La2YScO6 [P2_1/c] by SevenNet-0 (machine-learned potential) => G_Hill 60.00 GPa, VRH Young's modulus 157.6 GPa, Poisson's ratio (Hill) 0.314, speed of sound (longitudinal, polycrystalline) 6.183 km/s, polycrystalline transverse sound velocity 3.222 km/s, Debye temperature Θ_D from the average sound velocity 439.3 K
ordered Ir2Te1.25S1.75 [P1] by PET-OMAD-S+D3(BJ) (machine-learned potential) => G_Hill 61.84 GPa, VRH Young's modulus 165.1 GPa, frequency of the highest optical mode at Γ in the computed cell 387.6 1/cm, ΔE_mix vs. Pbcn Ir2S3 and Pbcn Ir2Te3 211.9 meV per atom, Poisson's ratio (Hill) 0.335, speed of sound (longitudinal, polycrystalline) 4.751 km/s
PbGeTeO6 [P312] by SevenNet-0 (machine-learned potential) => G_Hill 40.87 GPa, VRH Young's modulus 107.3 GPa, C11 199.5 GPa, C12 91.66 GPa, C13 54.95 GPa, C33 110.0 GPa
Co2Ag [P-3m1] by EAM (force field) => G_Hill 50.24 GPa, VRH Young's modulus 135.6 GPa, C11 217.7 GPa, C12 127.7 GPa, C13 101.8 GPa, C33 252.3 GPa
NbNi2 [I4/mmm] by MACE-MPA-0 (machine-learned potential) => G_Hill 73.87 GPa, VRH Young's modulus 195.8 GPa, C11 216.6 GPa, C12 184.8 GPa, C13 125.0 GPa, C33 397.3 GPa
Li2CuTaTe4 [P-42m] by DFT-PBEsol => G_Hill 5.10 GPa, VRH Young's modulus 13.39 GPa, C11 23.72 GPa, C12 1.78 GPa, C13 4.48 GPa, C33 42.89 GPa
rock-salt MgTe by vdW-DF-cx => G_Hill 33.71 GPa, VRH Young's modulus 82.13 GPa, C11 99.65 GPa, C12 23.05 GPa, C44 30.82 GPa, Poisson's ratio (Hill) 0.218
Hf3Pd5 [P4/mmm] by MACE-MPA-0 (machine-learned potential) => G_Hill 50.49 GPa, VRH Young's modulus 136.5 GPa, C11 193.4 GPa, C12 152.5 GPa, C13 112.9 GPa, C33 242.6 GPa
ordered LaTa0.5Nb0.5O4 [Cm] by MACE-MPA-0+D3(BJ) (machine-learned potential) => G_Hill 55.05 GPa, VRH Young's modulus 145.2 GPa, frequency of the highest optical mode at Γ in the computed cell 795.4 1/cm, ΔE_mix vs. Cmc21 LaTaO4 and Cmc21 LaNbO4 0.741 meV per atom, Poisson's ratio (Hill) 0.319, speed of sound (longitudinal, polycrystalline) 5.510 km/s
Co3PdNi6 [P2_1/m] by MACE-MPA-0 (machine-learned potential) => G_Hill 98.02 GPa, VRH Young's modulus 254.3 GPa, Poisson's ratio (Hill) 0.297, speed of sound (longitudinal, polycrystalline) 6.077 km/s, polycrystalline transverse sound velocity 3.263 km/s, Debye temperature Θ_D from the average sound velocity 481.1 K
Pd3Pt2Ag3 [Amm2] by PET-OMAD-S (machine-learned potential) => G_Hill 55.51 GPa, VRH Young's modulus 150.4 GPa, frequency of the highest optical mode at Γ in the computed cell 204.3 1/cm, ΔE_mix vs. Amm2 Pt5Ag3 and Amm2 Pd5Ag3 -18.83 meV per atom, Poisson's ratio (Hill) 0.354, speed of sound (longitudinal, polycrystalline) 4.195 km/s
ordered Hf0.5Zr0.5H2S2 [C2/m] by PET-OMAD-S+D3(BJ) (machine-learned potential) => G_Hill 14.40 GPa, VRH Young's modulus 34.17 GPa, frequency of the highest optical mode at Γ in the computed cell 3919 1/cm, Poisson's ratio (Hill) 0.187